{"compound": "hydrogenated a-SiCN containing 39 atom % H (Si36N22C28H54 supercell)", "system": "reaction Si-C + HBr → Si-Br + H-C of one molecule with one Si-C bond, at one 1.87 Å bond picked for a low product, with the attacked Si bonded to 1 H, 1 N and 2 C, and the leaving C to 4 Si at angles of 104°, 108° and 129° to the bond, at the transition state", "method": "r2SCAN+rVV10", "remark": "the glass is a bond-switching model; the highest of 2 saddles", "ν_imag (rest of the glass frozen) [cm⁻¹]": 938, "Si(attacked)–C(leaving) distance [Å]": 1.99, "interatomic distance from the attacked Si center to the Br of the reacting molecule [Å]": 3.33, "distance of the transferred hydrogen atom from the molecule's bromine atom [Å]": 1.74, "leaving C–transferred H separation [Å]": 1.55}
{"compound": "amorphous SiO_x (x = 1.5) in a supercell of composition Si44O66", "system": "reaction Si-O + H2O → Si-OH + H-O of one molecule with one Si-O bond, at one 1.64 Å bond picked for a low transition state, with the attacked Si bonded to 3 O and 1 Si, and the leaving O to 2 Si at an angle of 141° to the bond, at the transition state", "method": "r2SCAN+rVV10", "remark": "the glass is a bond-switching model", "ν_imag (rest of the glass frozen) [cm⁻¹]": 679, "Si(attacked)–O(leaving) distance [Å]": 2.01, "interatomic distance from the attacked Si center to the O of the reacting molecule [Å]": 1.79, "distance of the transferred hydrogen atom from the molecule's oxygen atom [Å]": 1.14, "leaving O–transferred H separation [Å]": 1.27}
{"compound": "vitreous SiO2", "system": "reaction Si-O + CH3OH → Si-OCH3 + H-O of one molecule with one Si-O bond, TS structure for a 1.62 Å scissile bond chosen as representative, where the attacked silicon has 4 O ligands and the leaving oxygen binds 2 Si at 142° to the bond", "method": "r2SCAN+rVV10", "remark": "a learned potential made the glass", "ν_imag (rest of the glass frozen) [cm⁻¹]": 441, "Si(attacked)–O(leaving) distance [Å]": 2.00, "interatomic distance from the attacked Si center to the O of the reacting molecule [Å]": 1.75, "distance of the transferred hydrogen atom from the molecule's oxygen atom [Å]": 1.23, "leaving O–transferred H separation [Å]": 1.16}
{"compound": "vitreous Si2N2O", "system": "reaction Si-N + H2O → Si-OH + H-N of one molecule with one Si-N bond, TS, one representative scissile bond (originally 1.75 Å), attacked Si centre bound to 4 N, leaving-group N bound to 3 Si at 109° and 121° to the scissile bond", "method": "r2SCAN+rVV10", "remark": "a learned potential made the glass; the attacked bond doesn't fully break", "ν_imag (rest of the glass frozen) [cm⁻¹]": 1130, "Si(attacked)–N(leaving) distance [Å]": 1.94, "interatomic distance from the attacked Si center to the O of the reacting molecule [Å]": 1.82, "distance of the transferred hydrogen atom from the molecule's oxygen atom [Å]": 1.22, "leaving N–transferred H separation [Å]": 1.30}
{"compound": "amorphous HfSiO4", "system": "reaction Hf-O + H2 → Hf-H + H-O of one molecule with one Hf-O bond, at one 2.24 Å bond picked as typical, with the attacked Hf bonded to 6 O, and the leaving O to 1 Si and 2 Hf at angles of 104° and 127° to the bond, at the transition state", "method": "r2SCAN+rVV10", "remark": "a learned potential made the glass; the attacked bond doesn't fully break", "ν_imag (rest of the glass frozen) [cm⁻¹]": 173, "Hf(attacked)–O(leaving) distance [Å]": 3.25, "Hf–H distance (attacked atom to the molecule's attacking atom) [Å]": 2.00, "H–H separation between the attacking and transferring atoms of the molecule [Å]": 1.27, "leaving O–transferred H separation [Å]": 1.04}
{"compound": "amorphous Si28B6P4O75 (BPSG, 3 B : 2 P : 14 Si)", "system": "reaction P=O + H2O → P(OH)-OH of one molecule with one P=O bond, at one 1.46 Å bond picked for a low product, with the attacked P bonded to 4 O, and the double bond's O to 1 P, at the transition state", "method": "r2SCAN+rVV10", "remark": "the glass is a bond-switching model", "ν_imag (rest of the glass frozen) [cm⁻¹]": 1113, "distance from the attacked P to the double bond's O [Å]": 1.55, "interatomic distance from the attacked P center to the O of the reacting molecule [Å]": 1.91, "distance of the transferred hydrogen atom from the molecule's oxygen atom [Å]": 1.25, "distance from the double bond's O to the transferred H [Å]": 1.20}
{"compound": "vitreous Hf2Si2O5N2", "system": "reaction Hf-N + NH3 → Hf-NH2 + H-N of one molecule with one Hf-N bond, at one 2.06 Å bond picked for a low transition state, with the attacked Hf bonded to 3 O and 2 N, and the leaving N to 4 Hf at angles of 94°, 103° and 136° to the bond, at the transition state", "method": "r2SCAN+rVV10", "remark": "a learned potential made the glass; other bonds change too; the attacked bond doesn't fully break", "ν_imag (rest of the glass frozen) [cm⁻¹]": 1458, "Hf(attacked)–N(leaving) distance [Å]": 2.18, "interatomic distance from the attacked Hf center to the N of the reacting molecule [Å]": 2.33, "distance of the transferred hydrogen atom from the molecule's nitrogen atom [Å]": 1.41, "leaving N–transferred H separation [Å]": 1.37}
{"compound": "carbon-doped oxide (SiCOH) with two CH3 for every three Si (amorphous Si27C18O45H54 model)", "system": "reaction Si-CH3 + H2S → Si-SH + CH4 of one molecule with one Si-CH3 bond, at the top of the barrier for cleaving one typical 1.83 Å bond between the attacked Si center with 3 O and 1 C ligands and a leaving C connected to 3 H and 1 Si at 109, 110 and 113 degrees to that bond", "method": "r2SCAN+rVV10", "remark": "the glass is a bond-switching model; other bonds change too", "ν_imag (rest of the glass frozen) [cm⁻¹]": 669, "Si(attacked)–C(leaving) distance [Å]": 2.12, "interatomic distance from the attacked Si center to the S of the reacting molecule [Å]": 2.50, "distance of the transferred hydrogen atom from the molecule's sulfur atom [Å]": 1.83, "leaving C–transferred H separation [Å]": 1.28}
{"compound": "C96H54 model of a-C:H at 36 at% H", "system": "reaction C=C + H2O → C(OH)-CH of one molecule with one C=C bond, at one 1.37 Å bond picked for a low product, with the attacked C bonded to 1 H and 2 C, and the double bond's other C to 3 C at angles of 108° and 127° to the bond, at the transition state", "method": "r2SCAN+rVV10", "remark": "the glass is a bond-switching model", "ν_imag (rest of the glass frozen) [cm⁻¹]": 807, "distance from the attacked C to the double bond's other C [Å]": 1.53, "interatomic distance from the attacked C center to the O of the reacting molecule [Å]": 1.55, "distance of the transferred hydrogen atom from the molecule's oxygen atom [Å]": 1.07, "distance from the double bond's other C to the transferred H [Å]": 1.78}
{"compound": "amorphous SiOCN containing 11 atomic percent hydrogen (modeled as Si40O40N18C10H14)", "system": "reaction Si-C + H2 → Si-H + H-C of one molecule with one Si-C bond, at one 1.99 Å bond picked for a low transition state, with the attacked Si bonded to 2 O, 1 N and 1 C, and the leaving C to 4 Si at angles of 101°, 109° and 119° to the bond, at the transition state", "method": "r2SCAN+rVV10", "remark": "the glass is a bond-switching model; other bonds change too", "ν_imag (rest of the glass frozen) [cm⁻¹]": 514, "Si(attacked)–C(leaving) distance [Å]": 2.75, "Si–H distance (attacked atom to the molecule's attacking atom) [Å]": 1.74, "H–H separation between the attacking and transferring atoms of the molecule [Å]": 0.83, "leaving C–transferred H separation [Å]": 1.85}
{"compound": "PSG with a 1:8 P:Si atomic ratio (modeled as Si32P4O74)", "system": "reaction Si-O + H2O → Si-OH + H-O of one molecule with one Si-O bond, TS structure for a 1.62 Å scissile bond chosen as representative, where the attacked silicon has 4 O ligands and the leaving oxygen binds 2 Si at 148° to the bond", "method": "r2SCAN+rVV10", "remark": "the glass is a bond-switching model", "ν_imag (rest of the glass frozen) [cm⁻¹]": 443, "Si(attacked)–O(leaving) distance [Å]": 1.93, "interatomic distance from the attacked Si center to the O of the reacting molecule [Å]": 1.80, "distance of the transferred hydrogen atom from the molecule's oxygen atom [Å]": 1.35, "leaving O–transferred H separation [Å]": 1.09}
{"compound": "carbon-bridged OSG (SiCOH) with bridging CH2:O = 1:3 (model Si32C16O48H32)", "system": "reaction Si-C + H2 → Si-H + H-C of one molecule with one Si-C bond, at the top of the barrier for cleaving one typical 1.87 Å bond between the attacked Si center with 1 O and 3 C ligands and a leaving C connected to 2 H and 2 Si at 109, 110 and 116 degrees to that bond", "method": "r2SCAN+rVV10", "remark": "the glass is a bond-switching model; other bonds change too", "ν_imag (rest of the glass frozen) [cm⁻¹]": 699, "Si(attacked)–C(leaving) distance [Å]": 2.26, "Si–H distance (attacked atom to the molecule's attacking atom) [Å]": 1.69, "H–H separation between the attacking and transferring atoms of the molecule [Å]": 1.17, "leaving C–transferred H separation [Å]": 1.26}
{"compound": "vitreous GeS2", "system": "reaction Ge-S + HF → Ge-F + H-S of one molecule with one Ge-S bond, TS structure for a 2.27 Å scissile bond chosen as representative, where the attacked germanium has 4 S ligands and the leaving sulfur binds 2 Ge at 82° to the bond", "method": "r2SCAN+rVV10", "remark": "a learned potential made the glass", "ν_imag (rest of the glass frozen) [cm⁻¹]": 27, "Ge(attacked)–S(leaving) distance [Å]": 4.00, "interatomic distance from the attacked Ge center to the F of the reacting molecule [Å]": 3.28, "distance of the transferred hydrogen atom from the molecule's fluorine atom [Å]": 1.00, "leaving S–transferred H separation [Å]": 1.87}
{"compound": "amorphous SiC:H dielectric whose H atomic fraction is 42% (represented by Si40C44H60)", "system": "reaction Si-CH3 + H2O → Si-OH + CH4 of one molecule with one Si-CH3 bond, at one 1.88 Å bond picked as typical, with the attacked Si bonded to 4 C, and the leaving C to 3 H and 1 Si at angles of 106°, 108° and 120° to the bond, at the transition state", "method": "r2SCAN+rVV10", "remark": "the glass is a bond-switching model", "ν_imag (rest of the glass frozen) [cm⁻¹]": 945, "Si(attacked)–C(leaving) distance [Å]": 2.34, "interatomic distance from the attacked Si center to the O of the reacting molecule [Å]": 1.91, "distance of the transferred hydrogen atom from the molecule's oxygen atom [Å]": 1.09, "leaving C–transferred H separation [Å]": 1.48}
{"compound": "vitreous Al2O3", "system": "reaction Al-O + NH3 → Al-NH2 + H-O of one molecule with one Al-O bond, TS, one representative scissile bond (originally 1.82 Å), attacked Al centre bound to 5 O, leaving-group O bound to 3 Al at 118° and 132° to the scissile bond", "method": "r2SCAN+rVV10", "remark": "a learned potential made the glass; other bonds change too; the attacked bond doesn't fully break", "ν_imag (rest of the glass frozen) [cm⁻¹]": 612, "Al(attacked)–O(leaving) distance [Å]": 1.82, "interatomic distance from the attacked Al center to the N of the reacting molecule [Å]": 2.28, "distance of the transferred hydrogen atom from the molecule's nitrogen atom [Å]": 1.33, "leaving O–transferred H separation [Å]": 1.14}
{"compound": "amorphous SiO2 network averaging 1/6 OH group per Si atom (model stoichiometry Si36O75H6)", "system": "reaction Si-O + HCl → Si-Cl + H-O of one molecule with one Si-O bond, TS structure for a 1.6 Å scissile bond chosen as representative, where the attacked silicon has 4 O ligands and the leaving oxygen binds 2 Si at 150° to the bond", "method": "r2SCAN+rVV10", "remark": "the glass is a bond-switching model", "ν_imag (rest of the glass frozen) [cm⁻¹]": 18, "Si(attacked)–O(leaving) distance [Å]": 1.81, "interatomic distance from the attacked Si center to the Cl of the reacting molecule [Å]": 2.37, "distance of the transferred hydrogen atom from the molecule's chlorine atom [Å]": 1.87, "leaving O–transferred H separation [Å]": 1.03}
{"compound": "amorphous carbon-doped silicon oxide (SiCOH) with a methyl/Si molar ratio of unity (represented by Si22C22O33H66)", "system": "reaction Si-CH3 + NH3 → Si-NH2 + CH4 of one molecule with one Si-CH3 bond, at the top of the barrier for cleaving one typical 1.85 Å bond between the attacked Si center with 3 O and 1 C ligands and a leaving C connected to 3 H and 1 Si at 110, 111 and 112 degrees to that bond", "method": "r2SCAN+rVV10", "remark": "the glass is a bond-switching model", "ν_imag (rest of the glass frozen) [cm⁻¹]": 1305, "Si(attacked)–C(leaving) distance [Å]": 2.28, "interatomic distance from the attacked Si center to the N of the reacting molecule [Å]": 1.86, "distance of the transferred hydrogen atom from the molecule's nitrogen atom [Å]": 1.35, "leaving C–transferred H separation [Å]": 1.34}
{"compound": "borosilicate glass with a 4:15 molar ratio of boron to silicon (model composition Si30B8O72)", "system": "reaction B-O + NH3 → B-NH2 + H-O of one molecule with one B-O bond, activated complex at one representative 1.36 Å bond, target B linked to 3 O, leaving-group O linked to 1 B and 1 Si at 125° to that bond", "method": "r2SCAN+rVV10", "remark": "the glass is a bond-switching model", "ν_imag (rest of the glass frozen) [cm⁻¹]": 910, "B(attacked)–O(leaving) distance [Å]": 1.74, "interatomic distance from the attacked B center to the N of the reacting molecule [Å]": 1.54, "distance of the transferred hydrogen atom from the molecule's nitrogen atom [Å]": 1.43, "leaving O–transferred H separation [Å]": 1.13}
{"compound": "vitreous As2Se3", "system": "reaction As-Se + H2O → As-OH + H-Se of one molecule with one As-Se bond, TS structure for a 2.5 Å scissile bond chosen as representative, where the attacked arsenic has 3 Se ligands and the leaving selenium binds 2 As at 88° to the bond", "method": "r2SCAN+rVV10", "remark": "a learned potential made the glass; the attacked bond doesn't fully break", "ν_imag (rest of the glass frozen) [cm⁻¹]": 915, "As(attacked)–Se(leaving) distance [Å]": 2.85, "interatomic distance from the attacked As center to the O of the reacting molecule [Å]": 1.92, "distance of the transferred hydrogen atom from the molecule's oxygen atom [Å]": 1.37, "leaving Se–transferred H separation [Å]": 1.68}
{"compound": "vitreous InGaZnO4", "system": "reaction Ga-O + H2 → Ga-H + H-O of one molecule with one Ga-O bond, at one 1.84 Å bond picked for a low product, with the attacked Ga bonded to 4 O, and the leaving O to 2 Ga and 1 Zn at angles of 89° and 96° to the bond, at the transition state", "method": "r2SCAN+rVV10", "remark": "a learned potential made the glass; reducing the cations instead may be far more favourable; leaves out any barrier to the bond's final parting", "ν_imag (rest of the glass frozen) [cm⁻¹]": 1186, "Ga(attacked)–O(leaving) distance [Å]": 1.96, "Ga–H distance (attacked atom to the molecule's attacking atom) [Å]": 1.94, "H–H separation between the attacking and transferring atoms of the molecule [Å]": 1.00, "leaving O–transferred H separation [Å]": 1.25}
{"compound": "organosilicate glass (SiCOH) with CH3/Si = 1/3 (Si30C10O55H30 model)", "system": "reaction Si-O + H2 → Si-H + H-O of one molecule with one Si-O bond, TS structure for a 1.6 Å scissile bond chosen as representative, where the attacked silicon has 4 O ligands and the leaving oxygen binds 2 Si at 164° to the bond", "method": "r2SCAN+rVV10", "remark": "the glass is a bond-switching model", "ν_imag (rest of the glass frozen) [cm⁻¹]": 507, "Si(attacked)–O(leaving) distance [Å]": 1.82, "Si–H distance (attacked atom to the molecule's attacking atom) [Å]": 1.62, "H–H separation between the attacking and transferring atoms of the molecule [Å]": 1.24, "leaving O–transferred H separation [Å]": 1.07}
{"compound": "hydrogen-free silicon oxycarbide glass with 9 atomic percent carbon (simulated as Si42C10O64)", "system": "reaction Si-O + HF → Si-F + H-O of one molecule with one Si-O bond, TS structure for a 1.61 Å scissile bond chosen as representative, where the attacked silicon has 4 O ligands and the leaving oxygen binds 2 Si at 122° to the bond", "method": "r2SCAN+rVV10", "remark": "the glass is a bond-switching model; the attacked bond doesn't fully break", "ν_imag (rest of the glass frozen) [cm⁻¹]": 716, "Si(attacked)–O(leaving) distance [Å]": 1.75, "interatomic distance from the attacked Si center to the F of the reacting molecule [Å]": 1.88, "distance of the transferred hydrogen atom from the molecule's fluorine atom [Å]": 1.12, "leaving O–transferred H separation [Å]": 1.29}
{"compound": "silicon-rich hydrogenated amorphous silicon nitride (SiN:H) with 13% H (modelled as Si52N56H16)", "system": "reaction Si-Si + HF → Si-F + H-Si of one molecule with one Si-Si bond, at one 2.33 Å bond picked as typical, with the attacked Si bonded to 3 N and 1 Si, and the leaving Si to 2 N and 2 Si at angles of 102°, 111° and 134° to the bond, at the transition state", "method": "r2SCAN+rVV10", "remark": "the glass is a bond-switching model; other bonds change too", "ν_imag (rest of the glass frozen) [cm⁻¹]": 332, "distance between the attacked and leaving Si atoms [Å]": 2.40, "interatomic distance from the attacked Si center to the F of the reacting molecule [Å]": 2.45, "distance of the transferred hydrogen atom from the molecule's fluorine atom [Å]": 1.43, "leaving Si–transferred H separation [Å]": 1.65}
{"compound": "amorphous MgSiO3", "system": "reaction Mg-O + H2O → Mg-OH + H-O of one molecule with one Mg-O bond, at one 1.91 Å bond picked for a low transition state, with the attacked Mg bonded to 5 O, and the leaving O to 1 Si and 2 Mg at angles of 88° and 170° to the bond, at the transition state", "method": "r2SCAN+rVV10", "remark": "a learned potential made the glass; other bonds change too; the attacked bond doesn't fully break", "ν_imag (rest of the glass frozen) [cm⁻¹]": 215, "Mg(attacked)–O(leaving) distance [Å]": 2.21, "interatomic distance from the attacked Mg center to the O of the reacting molecule [Å]": 2.04, "distance of the transferred hydrogen atom from the molecule's oxygen atom [Å]": 1.87, "leaving O–transferred H separation [Å]": 0.98}